Calculated properties

compound; system; functional; remark; dopant or impurity segregation energy, bulk Ru substitutional site as zero (negative if trapped) [eV]
Mn solute at the (11-21)[1-100] symmetrical tilt grain boundary in hcp Ru; substituting for Ru on the boundary plane, one solute atom per 0.84 nm²; r²SCAN; this method missed its lab check; -0.31